Within r2SCAN meta-GGA, B at a vacancy trap on the Si sublattice of RuSi (ruthenium silicide) (Pm$\bar{3}$m, no. 221) (remark: not checked against measurements) is found to have a log10 of the vacancy concentration per host atom required to trap 50% of the B at 100 °C of -20.3, a log10 of the vacancy concentration per host atom required to trap 50% of the B at 400 °C of -11.7 and a log10 of the vacancy concentration per host atom required to trap 50% of the B at 800 °C of -7.7.